DFT results

[LAK on r2SCAN geometries] InGaZnO4 with an amorphous structure, O atom (bonded to 2 Ga and 1 Zn; 3.67 Å from the defect) at interstitial H (charge -1; as a hydroxyl; nearest metals Zn at 2.3 Å, Ga at 2.3 Å, Ga at 2.5 Å, Ga at 2.6 Å and Zn at 2.9 Å) (remark: such values missed their lab check; a learned potential made the glass; it may ionize in a larger cell; metals trap two of the electrons, and in HSE06 such forms are almost never as stable as charge +1): quadrupole coupling C_Q of ¹⁷O = 5.10 MHz